PBEsol gives GaGeInN4Zn in Pm, #6 (at the lattice parameters of ZnInGaSnN4) a D(E) averaged from about 0.2 eV below to about 0.2 eV above E_F of 0.025 states/eV per atom.
PBEsol gives CuGeSbTe in R3m, #160 (under +2.4% shear between [0001] and [11-20]) a D(E) averaged from about 0.2 eV below to about 0.2 eV above E_F of 0.206 states/eV per atom, a Fermi-surface average of v_F of 5.191 10⁵ m/s, a strain energy of 1.038 meV per atom and a shear stress τ of 0.519 GPa.
PBEsol predicts that WMo5 in Cmmm has a D(E) averaged from about 0.2 eV below to about 0.2 eV above E_F of 0.592 states/eV per atom.
OFR2 gives GePtTi in P-6m2, #187 a D(E) averaged from about 0.2 eV below to about 0.2 eV above E_F of 0.444 states/eV per atom and a Fermi-surface average of v_F of 2.989 10⁵ m/s.
vdW-DF3-opt2 gives La2InCuSi2 in P-6m2 (on the lattice of La2AgCuSi2) a D(E) averaged from about 0.2 eV below to about 0.2 eV above E_F of 0.727 states/eV per atom.
LDA predicts that Ba2As in Fm-3m has a D(E) averaged from about 0.2 eV below to about 0.2 eV above E_F of 0.884 states/eV per atom and a Fermi-surface average of v_F of 3.287 10⁵ m/s.
TM predicts that Pt4Sb in I4/m, #87 has a D(E) averaged from about 0.2 eV below to about 0.2 eV above E_F of 0.825 states/eV per atom.
HSE03 predicts that ZnLaScCd in I-4m2 (on the lattice of MgLaScCd) has a D(E) averaged from about 0.2 eV below to about 0.2 eV above E_F of 0.942 states/eV per atom and a Fermi-surface average of v_F of 3.418 10⁵ m/s.
LAK gives CrIrTa2 in P4/mmm, #123 (ε_biax = -3.6% in the (001) plane, all other strains zero) a D(E) averaged from about 0.2 eV below to about 0.2 eV above E_F of 0.599 states/eV per atom, a Fermi-surface average of v_F of 4.004 10⁵ m/s, a strain energy of 72.01 meV per atom and a half-trace of the in-plane stress tensor (compression negative) of -21.36 GPa.
LDA gives ordered Ba2Sb0.5P0.5 in P4/mmm, #123 (at the lattice parameters of Ba4AsP) a D(E) averaged from about 0.2 eV below to about 0.2 eV above E_F of 0.699 states/eV per atom.
r2SCAN+SOC predicts that Au2CaSrZn in Imm2, #44 (ε_[001] = +2%, uniaxial) has a D(E) averaged from about 0.2 eV below to about 0.2 eV above E_F of 0.433 states/eV per atom, a strain energy of 1.940 meV per atom and a uniaxial stress (+ tensile, − compressive) of 1.256 GPa.
PBEsol gives Pt3Y2Zn in R-3m, #166 (at the lattice parameters of Y2ZnNi3) a D(E) averaged from about 0.2 eV below to about 0.2 eV above E_F of 0.477 states/eV per atom.
optB88-vdW gives CdPb2Sb4Zn in I-4, #82 a D(E) averaged from about 0.2 eV below to about 0.2 eV above E_F of 0.144 states/eV per atom.
N12-SX gives NaMgLaAg in F-43m (on the lattice of CaMgLaAg) a D(E) averaged from about 0.2 eV below to about 0.2 eV above E_F of 0.866 states/eV per atom and a Fermi-surface average of v_F of 4.235 10⁵ m/s.
optB88-vdW predicts that P2Sc3Se2 in C2/m, #12 has a D(E) averaged from about 0.2 eV below to about 0.2 eV above E_F of 0.410 states/eV per atom.
vdW-DF-cx predicts that AgInSnTi in Pmmm, #47 has a D(E) averaged from about 0.2 eV below to about 0.2 eV above E_F of 0.510 states/eV per atom and a Fermi-surface average of v_F of 4.376 10⁵ m/s.
WC predicts that InMg2Zn in Cmmm, #65 (remark: doubtful) has a D(E) averaged from about 0.2 eV below to about 0.2 eV above E_F of 0.331 states/eV per atom.
PBEsol gives Mn3V2 in I4/mmm, #139 (at the lattice parameters of V2Ru3) (remark: doubtful) a D(E) averaged from about 0.2 eV below to about 0.2 eV above E_F of 0.885 states/eV per atom, a spin polarization near the Fermi level of 26.65 % and a largest atomic spin magnetic moment of 1.585 μB.
PBEsol predicts that HfZr2TaN4 in P2/m has a D(E) averaged from about 0.2 eV below to about 0.2 eV above E_F of 0.344 states/eV per atom.
r2SCAN gives nickel trialuminide in Cmcm, #63 a D(E) averaged from about 0.2 eV below to about 0.2 eV above E_F of 0.274 states/eV per atom.
PBEsol gives AsGa2InN2 in P3m1, #156 a D(E) averaged from about 0.2 eV below to about 0.2 eV above E_F of 0.105 states/eV per atom, a polycrystalline shear modulus in the Voigt-Reuss-Hill approximation of 42.69 GPa, a Young's modulus (Voigt–Reuss–Hill average) of 113.3 GPa, a C11 of 171.7 GPa, a C12 of 79.86 GPa and a C13 of 64.98 GPa.
TM gives InLiRh2 in Fm-3m, #225 a D(E) averaged from about 0.2 eV below to about 0.2 eV above E_F of 0.727 states/eV per atom and a Fermi-surface average of v_F of 5.076 10⁵ m/s.
r2SCAN gives Sb2Sc3Se in P-3m1, #164 a D(E) averaged from about 0.2 eV below to about 0.2 eV above E_F of 0.354 states/eV per atom, a free-carrier plasma energy averaged over all directions of 3.366 eV, a Drude plasma frequency for light polarized in the basal plane of 3.684 eV, a Drude ħω_p (c-axis component) of 2.617 eV, a ρ_0λ averaged over transport directions of 24.68 10⁻¹⁶ Ω m² and a bulk resistivity × MFP, basal plane of 20.76 10⁻¹⁶ Ω m².
LDA predicts that AlInMg2Sr in I4mm, #107 has a D(E) averaged from about 0.2 eV below to about 0.2 eV above E_F of 0.548 states/eV per atom.
rev-vdW-DF2 predicts that AsGaLa2Pd2 in P-6m2, #187 has a D(E) averaged from about 0.2 eV below to about 0.2 eV above E_F of 0.817 states/eV per atom.
rVV10 gives Se3SnTe3Zr2 in P3m1, #156 (remark: doubtful) a D(E) averaged from about 0.2 eV below to about 0.2 eV above E_F of 0.315 states/eV per atom.
optB86b-vdW gives MoSi2-type PdZr2 in I4/mmm, #139 a D(E) averaged from about 0.2 eV below to about 0.2 eV above E_F of 0.699 states/eV per atom and a Fermi-surface average of v_F of 4.127 10⁵ m/s.
HSE06 predicts that AsGaInSb in P21/m, #11 (at the lattice parameters of InGaPSb) has a D(E) averaged from about 0.2 eV below to about 0.2 eV above E_F of 0.292 states/eV per atom.
HSE06 predicts that AlNbW2 in P42/mmc, #131 (remark: doubtful) has a D(E) averaged from about 0.2 eV below to about 0.2 eV above E_F of 0.314 states/eV per atom.
LDA (VWN) predicts that ErIrSi3 in I4mm, #107 has a D(E) averaged from about 0.2 eV below to about 0.2 eV above E_F of 2.676 states/eV per atom, a spin polarization near the Fermi level of -90.04 % and a largest atomic spin magnetic moment of 2.434 μB.
rMS-RPBEl predicts that epsilon-Au3In (under 6 GPa pressure) has a D(E) averaged from about 0.2 eV below to about 0.2 eV above E_F of 0.288 states/eV per atom.
BEEF-vdW predicts that hcp elemental manganese in P63/mmc, #194 has a D(E) averaged from about 0.2 eV below to about 0.2 eV above E_F of 1.480 states/eV per atom and a Fermi-surface average of v_F of 3.031 10⁵ m/s.